crystal	space group	case	experiment	theory	remark	result
Cl3FK2V	Immm, no. 71	-	-	DFT-r2SCAN	not the ground state	mean atomic volume 23 Å³ per atom
AsNiTe	Pmn21, no. 31	cell parameters taken from NiAsSe	-	DFT (LDA)	-	calculated E_g 0.0 eV
BNi2	I4/mcm, no. 140	P = 6 GPa	-	DFT-HSE06	-	average DOS within approximately ±0.2 eV of the Fermi level 0.369 states/eV per atom
NP3Pt2	P21, no. 4	-3% uniaxial deformation along [010]	-	DFT-r2SCAN	-	mean atomic volume 14 Å³ per atom
Zr3TiTa4Si4	Amm2	-	-	r2SCAN+SOC	doubtful: the cell and its end members may not have kept one structure	energy relative to the composition-weighted average of ZrTaSi and TiTaSi in their I4/mmm forms 13.79 meV/atom
Cu	Fm-3m, no. 225	-	-	rSCAN	-	average DOS within approximately ±0.2 eV of the Fermi level 0.283 states/eV per atom; avg. Fermi velocity v_F 11.54 10⁵ m/s
IrRhZnGa	F-43m	-3% biaxial strain in the (110) plane	-	DFT-r2SCAN	-	theoretical density 13.74 g/cm^3; average nearest-neighbor distance ⟨d_NN⟩ 2.516 Å; shortest bond length from Ga to its first coordination sphere 2.513 Å; first-shell Ga bond distance (max.) 2.620 Å; relative change in the (110) interplanar spacing 2.486 %
S2SeSn2Te	P3m1, no. 156	-	-	HSE06+D3(BJ)	-	single-crystal elastic constant C33 41.35 GPa; single-crystal elastic constant C44 15.20 GPa; Hill-averaged Poisson ratio 0.279
Cl3InMg	Pm-3m, no. 221	-	-	DFT-HSE06	-	calculated E_g 4.4 eV
Ge2LaNiSn	I4mm, no. 107	-	-	DFT-PBEsol	without LO-TO splitting	highest Γ-point phonon frequency 245 1/cm
LiNbO2	P63/mmc	-2% uniaxial strain along [11-20]	-	r2SCAN+D3(BJ)-ATM	-	calculated min. direct gap 1.720 eV
Ca2LaRuO6	P-1	-	-	DFT-r2SCAN	not the ground state; without LO-TO splitting	highest Γ-point phonon frequency 721 1/cm
Sc2TaPt3	Immm	-	-	r2SCAN+SOC	-	average DOS within approximately ±0.2 eV of the Fermi level 0.493 states/eV per atom
spinel CdO4V2	-	-	-	DFT-PBEsol	not the ground state	lowest Γ-point phonon frequency excluding acoustic modes (imaginary reported as negative) -124.4 1/cm
stannite Cu2CdSnS4	I-42m	+3.6% uniaxial strain along [100], other dimensions held	-	PET-MAD-S 1.6 (machine-learned potential)	without LO-TO splitting	highest Γ-point phonon frequency 313 1/cm
AlCdF6	R-3, no. 148	-	-	PET-MAD-S 1.6 (machine-learned potential)	without LO-TO splitting	highest Γ-point phonon frequency 584 1/cm
OScTi	P4/nmm, no. 129	-	-	DFT-HSE06	-	single-crystal elastic constant C33 205.8 GPa; single-crystal elastic constant C44 122.1 GPa; Hill-averaged Poisson ratio 0.278; aggregate compressional wave velocity V_P 7.721 km/s; aggregate shear-wave velocity V_S 4.285 km/s; Debye characteristic temperature from elastic data 601.7 K
AsMnOSc	P4/nmm, no. 129	+1% biaxial (001) strain at constant perpendicular cell length	-	DFT-PBEsol	-	lowest Γ-point phonon frequency excluding acoustic modes (imaginary reported as negative) 69.89 1/cm
SeV2	P4/nmm, no. 129	-	-	rVV10	-	ΔH_f -0.4 eV atom⁻¹
GaHf3Ni2	P4/mmm, no. 123	-	-	PET-OMat-S (machine-learned potential)	-	lowest Γ-point phonon frequency excluding acoustic modes (imaginary reported as negative) 47.28 1/cm
AlAsGa3NSb2	Pm, no. 6	-	-	DFT-PBEsol	-	ΔH_f -0.1 eV atom⁻¹
AsRhTi	F-43m, no. 216	-	-	DFT (LDA)	-	electron band mass 0.57 m_0
AgBaCdGe2	I-4m2, no. 119	-	-	DFT-r2SCAN	-	electron-phonon resistivity at 300 K 21 uOhm cm
As2Ga5N2Sb	R3m, no. 160	ε_biax = +2% in the (0001) plane	-	SevenNet-0 (machine-learned potential)	-	mean atomic volume 20 Å³ per atom
GaIrSc	P-6m2, no. 187	-	-	DFT-HSE06	-	bulk elastic modulus 154 GPa
Ag2BrH6IN2	Pm, no. 6	-	-	r2SCAN+D3(BJ)	doubtful: it includes the strain energy of another functional's geometry	energy relative to the composition-weighted average of AgH3NBr and AgH3NI in their P21/m forms 3.811 meV/atom
AsSc2Se	P4/mmm, no. 123	-	-	DFT-r2SCAN	-	ab-plane electron-phonon resistivity at 300 K 21.64 uOhm cm; c-axis resistivity due to electron-phonon scattering at 300 K 18.83 uOhm cm; electron-phonon coupling constant λ 0.312; mean free path l_e of conduction electrons at 300 K 7.721 nm
ClCsF6	R-3, no. 148	ε_biax = -0.8% in the (0001) plane	-	DD-RSH-CAM+SOC	-	calculated min. direct gap 6.994 eV
ZnSe	P3m1	+3% biaxial strain in the (0001) plane, other dimensions held	unstrained ZnSe (F-43m): band gap 2.69 eV (bulk, UV-Vis absorption)	DFT-HSE06	-	calculated E_g 2.1 eV
V4SnC2Se	P-6m2	-	-	DFT-HSE06	doubtful: it includes the strain energy of another functional's geometry	ΔH_f -0.5 eV atom⁻¹
Ca2CuSi	Fm-3m	-	-	PET-OMAD-S (machine-learned potential)	-	ΔH_f -0.2 eV atom⁻¹
Zr2ZnSi	P4/mmm	-	-	DFT-PBEsol	-	single-crystal elastic constant C44 74.97 GPa; isotropically averaged Drude plasma energy 5.152 eV; intraband plasma frequency ω_p (E ∥ ab) 5.764 eV; ħω_p,c 3.631 eV; orientation-averaged ρλ product 9.420 10⁻¹⁶ Ω m²; basal-plane ρλ 7.380 10⁻¹⁶ Ω m²